First-principles data

r2SCAN+U shifted to the HSE06 gap predicts that SrLaFeRuO6 (Pc) has a computed absorption threshold measured from the band-gap energy of 0.12 eV, an optical absorption edge at 10 μm⁻¹ (direct transitions only) of 1.82 eV, a direct-transition absorption coefficient α(589 nm) of 51 per μm and a limiting efficiency of a 0.5-micrometre-thick solar cell based on the direct absorption spectrum of 23.0 %. r2SCAN + spin-orbit coupling predicts that AsHLa2O (I-4m2) has a valence-band spin splitting of 0.00 meV, a valence-band spin-splitting coefficient α of 0.07 eV Å, a spin-splitting energy ΔE (CB) of 0.00 meV and a coefficient α of the linear-in-k spin splitting in the conduction band of 0.08 eV Å. DFT (r2SCAN) predicts that Al2CPtTi3 (Fd-3m) has a CIELAB lightness of 75, a CIE a* of 3, a CIELAB b* of 6 and a CIELAB chroma C* of 7. r2SCAN+U shifted to the HSE06 gap gives CeF6NaV (P-31c) a RI (long-wavelength limit) of 1.51, a high-frequency dielectric constant of 2.27, an index of refraction at 589 nm of 1.53, a double refraction at long wavelengths of 0.072, a birefringence value (Δn) at λ = 589 nm of 0.086 and a reciprocal dispersive power of 30. DFT (r2SCAN) gives RbAmO2(CO3) (P63/mmc) a K/G of 1.77, a longitudinal speed of sound of 3.25 km/s, a shear sound velocity of 1.84 km/s, a mean sound speed of 2.05 km/s, a Debye characteristic temperature of 247 K and a minimum lattice thermal conductivity of 0.63 W/m-K. r2SCAN+rVV10 predicts that As5N2Sr12 (C2/m) has a d ln μ/d ln V of the magnetic moment μ of -0.38 and a bulk modulus of 36.6 GPa. DFT (r2SCAN) gives I4O12PdSr (P1) a dNN(I–O) of 1.80 Å, a dNN(Pd–O) of 1.99 Å and a dNN(Sr–O) of 2.58 Å. DFT (r2SCAN) predicts that MgO6PdTe (P-31c) has an avg. Bader vol. (Mg) of 5.1 Å3, an avg. Bader vol. (Pd) of 10.7 Å3, an avg. Bader vol. (Te) of 8.5 Å3 and an avg. Bader vol. (O) of 12.8 Å3. DFT (r2SCAN) predicts that Ca3CuSr (Pm-3m) has an ε′(633 nm) of -8.6 and an ε2 at 633 nm of 7.0. DFT (r2SCAN) gives Ba2CrPaS6 (P2_1/c) a Ba-site Vzz of -3.57 ×10²¹ V/m², an electric field gradient asymmetry η at the barium nucleus of 0.84, an absolute value of eQV_zz/h at the barium nucleus of 20.4 MHz, a frequency of the uppermost Ba NQR line of 11.3 MHz, a Cr-site Vzz of 0.068 ×10²¹ V/m² and an electric field gradient asymmetry η at the chromium nucleus of 0.96. DFT (r2SCAN) predicts that GeMg4Pd2Si (P-6m2) has an avg. Bader vol. (Mg) of 6.7 Å3, an avg. Bader vol. (Pd) of 32.4 Å3, an avg. Bader vol. (Ge) of 24.4 Å3 and an avg. Bader vol. (Si) of 23.9 Å3. DFT (r2SCAN) gives Hf2Mn3Si (P63/mmc) an E_f of -0.41 eV per atom. DFT (r2SCAN) gives Fe4Ge (P-1) a DOS at the Fermi level of 0.39 per eV per atom. DFT (r2SCAN) gives CrCoNiGa (F-43m) an absorptive part of the interband relative permittivity at 0.5 eV of 33, an absorptive part of the interband relative permittivity at 0.75 eV of 21, an absorptive part of the interband relative permittivity at 1 eV of 22, an absorptive part of the interband relative permittivity at 1.25 eV of 25, an absorptive part of the interband relative permittivity at 1.5 eV of 20 and an absorptive part of the interband relative permittivity at 2 eV of 33. r2SCAN shifted to the HSE06 gap gives AgPd2F6 (P42/mnm) a computed absorption threshold measured from the band-gap energy of 0.26 eV, an optical absorption edge at 10 μm⁻¹ (direct transitions only) of 1.31 eV, a direct-transition absorption coefficient α(589 nm) of 18 per μm and a limiting efficiency of a 0.5-micrometre-thick solar cell based on the direct absorption spectrum of 24.3 %. DFT (r2SCAN) predicts that TiTa2W (P4/mmm) has an E_f of -0.01 eV per atom.